AlN [P6_3mc, No. 186], Al PKA, wurtzite structure, bonded to 4 N, 192-atom cell at 0 K, kicked along [0.78 0.11 -0.89 -1], 52° from pointing at a bonded neighbour, on a line that passes 1.0 Å from the Al atom 4.2 Å ahead by r2SCAN molecular dynamics → peak kinetic energy of the most energetic secondary recoil for a primary recoil of 35.7 eV 4.8 eV, peak kinetic energy of the most energetic secondary recoil for a primary recoil of 39.1 eV 5.8 eV, peak kinetic energy of the most energetic secondary recoil for a primary recoil of 42.8 eV 6.7 eV
interstitial H in amorphous Ga-Zn-O with an Ga/Zn atomic ratio of 1/1, sample-averaged value by HSE (remark: a learned potential made the glass; the activation energy is too high, to judge by measurements) → migration energy for long-range transport measured from the global-minimum site, charge state +1 1.30 eV
TiI(ads) → Ti(ads) + I(ads) on mixed Si/Ti-terminated Ti5Si3(0001) by harmonic transition-state theory on r2SCAN+rVV10//rev-vdW-DF2 (remark: the same calculation in rev-vdW-DF2 missed its lab check on barriers; run without spin, with rev-vdW-DF2's change with spin added; the program warned about an electronic state; the saddle has no imaginary mode on a rigid slab) → log₁₀(k_−1/s⁻¹), reverse step, per site with θ = 1 for each reacting adsorbate, T = 300 °C 8.1
a-InGaZnO4 obtained at a quenching rate of 3 K ps⁻¹, Zn atom (bonded to 4 O; 3.07 Å from the defect) at interstitial H (charge -1; as a hydroxyl; nearest metals Ga at 2.4 Å, In at 2.6 Å, Ga at 2.7 Å, Ga at 2.9 Å and Zn at 3.1 Å) by LAK on r2SCAN geometries (remark: such values missed their lab check; a learned potential made the glass; metals trap two of the electrons, and in HSE06 such forms are almost never as stable as charge +1) → ⁶⁷Zn NQCC (C_Q) 16.5 MHz
N2H4 on 4H-SiC(0001) terminated by one H atom per surface Si atom, non-dissociative adsorption, θ = 1.02 nm⁻² by r2SCAN+rVV10 → minimum nonbonded H(ads)···H(surf) distance 2.25 Å, maximum change in N–H bond length upon adsorption 0.005 Å, largest adsorption-induced change in N-N bond length -0.002 Å
XeF2 on hydroxylated rutile SnO2(110) (4.7 terminal OH, 4.7 bridging OH per nm²), non-dissociative adsorption, θ = 0.78 nm⁻² by ωB97M-V//r2SCAN+rVV10 (remark: not checked against measurements; depends on the slab's thickness) → ΔE_ads (negative means binding) -0.46 eV
amorphous Al2O3 with 7.2 OH per nm², reaction BuNH2 → C4H10N* + H* (by N-H scission; BuNH2 = butylamine), 1.11 nm² cell, gas at 10 Pa by transition-state theory on r2SCAN+rVV10 (remark: this method missed its lab check on sticking probabilities; one patch of a glass that a learned potential made; the slab has a lower form; with estimated vibrations) → log10 of the first-order pre-exponential factor for reaction of the adsorbed species in s⁻¹ at 250 °C 12.9, log10 of the first-order rate constant for reaction of the adsorbed species, in s⁻¹, at 250 °C 0.1
La on Si's site in a stack of amorphous SiO2 between TiN(001) electrodes with 1.7 more O per nm², N = 8.6×10¹³ cm⁻², 2.9 Å from the electrode's outermost plane at interface 1, site with 1 N and 3 O bonds by GGA-PBEsol (remark: one site in one model; the defect moves or rebonds away from this site; another form of the defect shifts it differently; only its sign was checked against measurements) → electron barrier shift (positive for an increase in effective work function) -0.29 eV
reaction SiH3SiH* → SiH3* + SiH* on Si-terminated PtSi(011) (axes b < a < c) by rev-vdW-DF2 → d_TS(Si–Si) of the breaking bond 2.65 Å, ν_imag of the transition state (magnitude, slab frozen) 131 1/cm, net adsorbate charge at the transition state from Bader analysis 0.43 e, ZPE correction to the forward barrier -0.05 eV
rutile-type TiO2–SnO2 superlattice with (001) interfaces, 5 and 1 cation planes in turn, stress-free, space group Cmcm, the ideal rutile cell's axes a ≤ b by r2SCAN+rVV10 (remark: this method missed its lab check; the rutile cell can't hold a distortion that may lower it; undoped rutile TiO2 comes out much too soft) → wavenumber of the soft transverse optical phonon polarised along a 81 1/cm, soft-mode frequency (E ∥ b) 81 1/cm, ω_soft (E ∥ c) 65 1/cm, soft-mode fraction of the ionic dielectric tensor component ε_ion,aa 0.46, fraction of the b-axis ionic permittivity due to the soft mode 0.46, soft-mode fraction of the ionic dielectric tensor component ε_ion,cc 0.48
gas-phase ligand-exchange reaction TaF5 + Zn(C2H5)2 → Ta(C2H5)F4 + Zn(C2H5)F by r2SCAN-D4//ωB97X-D3(BJ) (remark: not checked against measurements) → reaction enthalpy ΔH_r (298 K) 45.7 kJ/mol
gas-phase DEA reaction GeH2I + e⁻ → GeH2 + I⁻ by ωB97M-V//ωB97X-D3(BJ) (remark: not checked against measurements) → 0 K thermochemical threshold energy -1.23 eV
reaction [Fe(H2O)6]³⁺ + C2H6O7P2²⁻ ⇌ [Fe(C2H6O7P2)(H2O)5]⁺ + H2O in aqueous solution, ligand, in any protonation state: 1-hydroxyethane-1,1-diphosphonate by PBE0-D3(BJ)/SMD//B3LYP-D4 with 12 explicit outer waters (remark: the same calculation in ωB97M-V/SMD missed its lab check; the method's mean absolute error on like measurements is 2.2 log units) → log10 of the association constant at 25 °C 9.5
cubic diamond (C), lithium on a lattice site (Li_C), most favourable atomic arrangement for each defect charge by r²SCAN (remark: the spin is unsure) → Ω_rel at q = 0 5.8 Å3, (dE_f/dε_∥)_min over orientations, (001) biaxial strain, tension positive, q = 0 -293 meV/%, biaxial strain coefficient of the defect formation energy ((001) plane, tensile positive), highest value over all orientations, charge state 0 -293 meV/%, lowest slope of formation energy vs. tensile strain among defect orientations, uniaxial stress along [110], charge 0 -151 meV/%, strain sensitivity of the defect formation energy under [110] uniaxial tensile stress, signed maximum over orientations (q = 0) -138 meV/%
an intermediate of the gas-phase ligand exchange TaI5 + AlH(CH3)2 → TaHI4 + Al(CH3)2I, singlet, with both the old and the new bonds by PBE0-D3(BJ)//ωB97X-D3(BJ) (remark: not checked against measurements) → H_rel (298 K, separated reactants as zero) -145.6 kJ/mol
Mo((CH3)3CN)2(N(CH3)2) adsorbed on Si-terminated Mo3Si(110) by RPBE//rev-vdW-DF2 (remark: the same calculation in rev-vdW-DF2 missed its lab check) → formation energy relative to Mo(s), CH4(g), NH3(g) and H2(g) 10.01 eV
gaseous TaOI2, name: diiodooxotantalum by CCSD(T)//ωB97X-D3(BJ) (remark: not checked against measurements) → vertical IP 8.45 eV, adiabatic ionization potential 8.16 eV
polar orthorhombic (Pca21) HfO2 with Ca on 3.12% of the cation sites and compensating vacancies on 1.56% of the O sites, (111) film at +1% biaxial strain, one quasi-random Hf31CaO63 cell, uniform polarization reversal with the polar and spacer layers swapping roles by r2SCAN+rVV10 (remark: another path to the same state is lower) → transition-state volume per cation 35.26 Å3, calculated E_gap (at the transition state) 4.26 eV
vacancy-compensated Gd-doped Pca2₁ Hf0.5Zr0.5O2, Gd on 6.25% of cation sites and vacancies on 1.56% of O sites, (001) growth plane, +2% biaxial strain, disorder represented by a single quasi-random Hf15Zr15Gd2O63 supercell by r2SCAN+rVV10 → average effective coordination number of O 3.3, average bond distance of O to its bonded neighbors 2.152 Å
non-crystalline In–Ga–Zn oxide with [In]:[Ga]:[Zn] = 5:1:6, Zn atom (neighbours O at 1.94, 1.97, 2.07 and 2.42 Å; H at 1.64 Å; nearest metal Zn at 2.93 Å; 1.64 Å from the defect) at an O vacancy holding one H (charge +1; as H on metal; the missing O was bonded to 1 In and 3 Zn; nearest metals Zn at 1.8 Å, In at 2.1 Å, Zn at 2.4 Å, Zn at 2.4 Å and In at 3.6 Å) by HSE06 on r2SCAN geometries (remark: such values missed their lab check; a learned potential made the glass) → ⁶⁷Zn NQCC (C_Q) -18.2 MHz, EFG asymmetry parameter η 0.13
pristine tungsten (110) substrate, Si atom (bonded to 4 F, and to W of the surface) of intact adsorbed SiF4, coverage 0.88 × 10¹⁴ cm⁻² by RPBE ΔSCF on r2SCAN+rVV10 geometries (remark: not checked against measurements; partly dissociated, with a bond stretched by over 18%; at best metastable, as a reacted form is lower) → Si 2p3/2 binding energy shift relative to Si bonded to 4 F in gas-phase SiF4, with the work function of the adsorbate-free surface added -4.97 eV
a-SiO2 with 4.1 F/nm², reaction RuO4 → RuO4* (with its Ru=O added across a bond of the surface's Si, which opens), cell footprint 1.45 nm², gas pressure set to 10 Pa by transition-state theory on HSE06-D3(BJ)//r2SCAN+rVV10 (remark: r2SCAN+rVV10 missed its lab check on sticking probabilities; a higher saddle may lie on the way; an unconfirmed saddle; one patch of a glass that a learned potential made; the product is barely a minimum; the slab has a lower form; with estimated vibrations) → log10(k_rev/s⁻¹) at 250 °C 12.7
NbAs [I4_1md, No. 109], free-standing wire, 0.43 nm across and running along [110],, 4 atoms per unit cell, composition Nb2As2, T = 300 K, transport along the wire axis by PBEsol on rescaled r2SCAN geometries (remark: not checked against measurements) → ballistic conductance G_b with E_F shifted by -0.2 eV 1.62 G₀, ballistic conductance G_b with E_F shifted by -0.1 eV 1.51 G₀, ballistic conductance G_b with E_F shifted by +0.1 eV 2.20 G₀, ballistic conductance G_b with E_F shifted by +0.2 eV 2.07 G₀
NH3-promoted Si–N hydrolysis of the silicon nitride model cluster Si(NH2)3-NH2 in water, plus 3 explicit H2O, etchant conc. 1 M, proceeding associatively by ωB97M-V/C-PCM//B3LYP-D4 (remark: this method missed its lab check; ωB97M-V's Si-N barriers are far below those from measured etch rates) → Gibbs energy of activation at 25 °C taken as the largest increase from the reactants or any preceding minimum 77.3 kJ/mol, log10 of the Eyring rate constant per bond (s⁻¹) at 25 °C and 1 M etchant -0.8